Simulation summary

## As_Si–H complex near the interface of HfO<sub>2</sub>/SiO<sub>2</sub> on Si<sub>0.75</sub>Ge<sub>0.25</sub>(001) strained to Si, 3.1 Å deep in Si<sub>0.75</sub>Ge<sub>0.25</sub>, from interface 1 at its top (001) face bordering SiO<sub>2</sub>
r2SCAN results
remark: one site in one model; the passivant doesn't stay bonded at the defect; this method missed its lab check
Si-H bond length, charge state 0: 1.483 Å
silicon–hydrogen harmonic stretching wavenumber, charge state 0: 2178 cm⁻¹
anharmonic silicon-hydrogen stretching wavenumber, charge 0: 2085 cm⁻¹
harmonic Si–²H stretching frequency, charge state 0: 1567 cm⁻¹
Si-D stretch frequency including anharmonicity, defect charge 0: 1519 cm⁻¹